| Formula | Case | Method | Remark | Initial-state Ga 1s binding energy relative to the average for gallium in the defect-free film [eV] | Ga 1s binding energy shift in the initial-state approximation, relative to the same atom without the defect [eV] |
|---|---|---|---|---|---|
| amorphous In-Ga-Zn oxide (In:Ga:Zn = 1:4:1) | Ga atom (bonded to 5 O; 3.21 Å from the defect) at an O vacancy holding two H (charge +2; as one H on metal and a hydroxyl; the missing O was bonded to 1 In, 1 Ga and 1 Zn; nearest metals Ga at 2.1 Å, Zn at 2.2 Å, In at 2.7 Å, Ga at 2.8 Å and Zn at 3.1 Å) | r2SCAN meta-GGA | not checked against measurements; a learned potential made the glass; without the cell's charged background, about 0.2 eV higher per unit of positive charge; with the core hole its sign may differ | 0.03 | 0.11 |
| indium gallium oxide (amorphous, 3 In per 1 Ga) | Ga atom (bonded to 5 O; 2.48 Å from the defect) at interstitial H (charge +1; as a hydroxyl; nearest metals Ga at 2.5 Å, In at 2.6 Å, In at 2.9 Å, In at 3.0 Å and In at 3.1 Å) | r2SCAN meta-GGA | not checked against measurements; a learned potential made the glass; without the cell's charged background, about 0.2 eV higher per unit of positive charge; with the core hole its sign may differ | 0.60 | 0.34 |
| gallium zinc oxide (amorphous, 5 Ga per 1 Zn) | Ga atom (bonded to 4 O; 2.86 Å from the defect) at an O vacancy with one H 3.9 Å away (charge +1; as H on metal; the missing O was bonded to 3 Ga; the metals nearest to the vacant site are Ga at 1.8 Å, Ga at 2.1 Å, Ga at 2.4 Å, Ga at 2.9 Å and Ga at 3.2 Å) | r2SCAN meta-GGA | not checked against measurements; a learned potential made the glass; without the cell's charged background, about 0.2 eV higher per unit of positive charge; with the core hole its sign may differ | 0.52 | 0.34 |
| amorphous indium gallium zinc oxide with an atomic ratio of In:Ga:Zn = 2:1:1 | Ga atom (bonded to 5 O; 3.46 Å from the defect) at an O vacancy (charge +2; the missing O was bonded to 2 In and 1 Ga; nearest metals In at 2.0 Å, In at 2.3 Å, Ga at 2.5 Å, In at 3.1 Å and In at 3.4 Å) | r2SCAN meta-GGA | not checked against measurements; a learned potential made the glass; includes a lasting rearrangement of the glass; without the cell's charged background, about 0.2 eV higher per unit of positive charge; with the core hole its sign may differ | 0.32 | 0.01 |
| amorphous indium gallium zinc oxide with an atomic ratio of In:Ga:Zn = 1:3:2 | Ga atom (bonded to 4 O; 3.78 Å from the defect) at interstitial H (charge +1; as a hydroxyl; nearest metals Ga at 2.3 Å, Zn at 2.4 Å, Zn at 2.4 Å, Ga at 2.7 Å and Zn at 2.7 Å) | r2SCAN meta-GGA | not checked against measurements; a learned potential made the glass; without the cell's charged background, about 0.2 eV higher per unit of positive charge; with the core hole its sign may differ | 0.30 | 0.05 |
| gallium zinc oxide (amorphous, 1 Ga per 2 Zn) | Ga atom (bonded to 4 O; 3.12 Å from the defect) at interstitial H (charge -1; as H on metal; nearest metals Ga at 1.5 Å, Ga at 2.6 Å, Zn at 2.9 Å, Zn at 3.0 Å and Ga at 3.1 Å) | r2SCAN meta-GGA | not checked against measurements; a learned potential made the glass; usually not the lowest form at this charge; includes a lasting rearrangement of the glass; without the cell's charged background, about 0.2 eV higher per unit of positive charge; with the core hole its sign may differ | -0.07 | -0.02 |
| indium gallium oxide (amorphous, 1 In per 1 Ga) | Ga atom (bonded to 5 O; 3.37 Å from the defect) at an O vacancy holding one H (charge +1; as H on metal; the missing O was bonded to 2 In and 2 Ga; nearest metals Ga at 1.6 Å, In at 2.2 Å, In at 2.3 Å, Ga at 2.6 Å and Ga at 3.6 Å) | r2SCAN meta-GGA | not checked against measurements; a learned potential made the glass; without the cell's charged background, about 0.2 eV higher per unit of positive charge; with the core hole its sign may differ | -0.43 | -0.02 |
| amorphous In-Ga-Zn oxide (In:Ga:Zn = 5:1:3) | Ga atom (bonded to 5 O; 2.32 Å from the defect) at interstitial H (charge -1; as a hydroxyl; nearest metals Ga at 2.3 Å, Zn at 2.4 Å, In at 2.7 Å, Zn at 2.8 Å and In at 2.9 Å) | r2SCAN meta-GGA | not checked against measurements; a learned potential made the glass; it may ionize in a larger cell; metals trap two of the electrons, and in HSE06 such forms are almost never as stable as charge +1; includes a lasting rearrangement of the glass; without the cell's charged background, about 0.2 eV higher per unit of positive charge; with the core hole its sign may differ | -0.35 | 0.06 |
| gallium zinc oxide (amorphous, 1 Ga per 1 Zn) | Ga atom (bonded to 4 O; 2.20 Å from the defect) at an O vacancy (charge +2; the missing O was bonded to 2 Ga and 1 Zn; nearest metals Ga at 2.0 Å, Ga at 2.1 Å, Zn at 2.1 Å, Ga at 2.2 Å and Ga at 3.2 Å) | r2SCAN meta-GGA | not checked against measurements; a learned potential made the glass; includes a lasting rearrangement of the glass; without the cell's charged background, about 0.2 eV higher per unit of positive charge; with the core hole its sign may differ | -0.12 | -0.35 |
| amorphous InGaZnO4 of low density (5.24 g/cm³) | Ga atom (bonded to 3 O and 1 H; to 4 O without the defect; 1.43 Å from the defect) at an O vacancy with one H 2.1 Å away (charge -1; as H on metal; the missing O was bonded to 2 Ga and 1 Zn; the metals nearest to the vacant site are Ga at 1.4 Å, Ga at 1.4 Å, Zn at 1.9 Å, Ga at 3.8 Å and In at 3.8 Å) | r2SCAN meta-GGA | not checked against measurements; a learned potential made the glass; metals trap two of the electrons, and in HSE06 such forms are almost never as stable as charge +1; without the cell's charged background, about 0.2 eV higher per unit of positive charge; with the core hole its sign may differ | 0.02 | 0.16 |
| indium gallium oxide (amorphous, 1 In per 5 Ga) | Ga atom (bonded to 4 O; 3.75 Å from the defect) at interstitial H (charge -1; as a hydroxyl; nearest metals Ga at 2.5 Å, In at 2.7 Å, Ga at 2.7 Å, Ga at 2.9 Å and Ga at 2.9 Å) | r2SCAN meta-GGA | not checked against measurements; a learned potential made the glass; metals trap two of the electrons, and in HSE06 such forms are almost never as stable as charge +1; without the cell's charged background, about 0.2 eV higher per unit of positive charge; with the core hole its sign may differ | -0.08 | -0.04 |
| glassy Ga2O3 | Ga atom (with a share of the trapped electrons; neighbours O at 1.92, 1.95 and 1.97 Å; H at 1.95 Å; nearest metal Ga at 2.48 Å; 1.46 Å from the defect) at an O vacancy holding one H (charge -1; as H on metal; the missing O was bonded to 3 Ga; nearest metals Ga at 1.5 Å, Ga at 1.8 Å, Ga at 2.2 Å, Ga at 3.3 Å and Ga at 3.4 Å) | r2SCAN meta-GGA | not checked against measurements; a learned potential made the glass; metals trap two of the electrons; without the cell's charged background, about 0.2 eV higher per unit of positive charge; with the core hole its sign may differ | 0.03 | -0.23 |
| amorphous indium gallium zinc oxide with an atomic ratio of In:Ga:Zn = 1:2:1 | Ga atom (bonded to 4 O; to 5 O without the defect; 2.59 Å from the defect) at interstitial H (charge -1; as a hydroxyl; nearest metals Zn at 2.5 Å, Zn at 2.5 Å, Ga at 2.6 Å, Ga at 2.6 Å and Ga at 2.9 Å) | r2SCAN meta-GGA | not checked against measurements; a learned potential made the glass; metals trap two of the electrons, and in HSE06 such forms are almost never as stable as charge +1; includes a lasting rearrangement of the glass; without the cell's charged background, about 0.2 eV higher per unit of positive charge; with the core hole its sign may differ | 0.38 | 0.07 |
| indium gallium oxide (amorphous, 1 In per 2 Ga) | Ga atom (bonded to 4 O; 2.91 Å from the defect) at an O vacancy (charge 0; the missing O was bonded to 2 In and 1 Ga; nearest metals Ga at 1.4 Å, In at 2.1 Å, In at 2.5 Å, Ga at 2.9 Å and Ga at 3.3 Å) | r2SCAN meta-GGA | not checked against measurements; a learned potential made the glass; with the core hole its sign may differ | -0.09 | 0.12 |
| gallium zinc oxide (amorphous, 2 Ga per 1 Zn) | Ga atom (bonded to 4 O; 2.52 Å from the defect) at an O vacancy holding one H (charge +1; as H on metal; the missing O was bonded to 2 Ga and 1 Zn; nearest metals Ga at 1.7 Å, Zn at 2.0 Å, Ga at 2.5 Å, Zn at 2.9 Å and Ga at 3.1 Å) | r2SCAN meta-GGA | not checked against measurements; a learned potential made the glass; includes a lasting rearrangement of the glass; without the cell's charged background, about 0.2 eV higher per unit of positive charge; with the core hole its sign may differ | 0.23 | -0.11 |
| amorphous indium gallium zinc oxide with an atomic ratio of In:Ga:Zn = 2:3:1 | Ga atom (bonded to 4 O; 3.85 Å from the defect) at an O vacancy (charge 0; the missing O was bonded to 2 In, 1 Ga and 1 Zn; nearest metals In at 1.9 Å, Ga at 2.2 Å, Zn at 2.4 Å, In at 2.8 Å and Ga at 3.5 Å) | r2SCAN meta-GGA | not checked against measurements; a learned potential made the glass; with the core hole its sign may differ | -0.06 | 0.14 |
| amorphous indium gallium zinc oxide with an atomic ratio of In:Ga:Zn = 3:2:1 | Ga atom (with a share of the trapped electrons; neighbours O at 1.89, 1.90 and 1.93 Å; nearest metal Zn at 2.53 Å; 1.65 Å from the defect) at an O vacancy (charge 0; the missing O was bonded to 1 In, 1 Ga and 1 Zn; nearest metals Zn at 1.5 Å, Ga at 1.7 Å, In at 2.5 Å, In at 3.1 Å and Ga at 3.4 Å) | r2SCAN meta-GGA | not checked against measurements; a learned potential made the glass; with the core hole its sign may differ | 0.04 | 0.12 |
| indium gallium oxide (amorphous, 2 In per 1 Ga) | Ga atom (bonded to 5 O; to 6 O without the defect; 2.09 Å from the defect) at an O vacancy (charge 0; the missing O was bonded to 1 In and 2 Ga; nearest metals Ga at 1.5 Å, In at 2.1 Å, Ga at 2.1 Å, In at 3.0 Å and In at 3.5 Å) | r2SCAN meta-GGA | not checked against measurements; a learned potential made the glass; with the core hole its sign may differ | 0.29 | 0.39 |